Calculated properties

r²SCAN+rVV10 predicts that RuRh4 (space group C2/m) has a mean density of states in a window of roughly ±0.4 eV centred on E_F of 1.157 states/eV per atom. r²SCAN gives the (100) face of Sn2HgBi2 (space group P-1) (13.2 Å film) a mean density of states in a window of roughly ±0.2 eV centred on E_F of 0.443 states/eV per atom. PBEsol gives the (100) face of Fr2PtH2 (space group I4/mmm) (6.6 Å film) a specific surface energy of 0.54 J/m². r²SCAN predicts that the (010) face of K2AgAuS2 (space group C2/m) (6.3 Å film) has a CBM depth below vacuum of 2.33 eV. HSE06 predicts that the (001) face of CrPdAs (space group Pnma) (11.3 Å film) (remark: doubtful: the result may have an error that comes from the set-up or the analysis) has a max. atomic spin moment m_s of 3.632 Bohr magnetons. r²SCAN+D4 gives As(O) (site 1 of 3) in NaH3N2C2O3 (space group P21/m) (1 in 12) an energy of substitution of 4.04 eV. PBEsol gives N(O) in caesium uranyl chloride (space group C2/m) (12.5% N) a net spin magnetization integrated over the cell of 1 Bohr magnetons. r²SCAN+rVV10 gives Ba2RhNi (space group R3m) a mean density of states in a window of roughly ±0.2 eV centred on E_F of 0.451 states/eV per atom, a mean carrier speed at the Fermi energy of 3.040 10⁵ m/s, a spin polarization ratio near the Fermi energy of 13.62 % and a max. atomic spin moment m_s of 0.080 Bohr magnetons.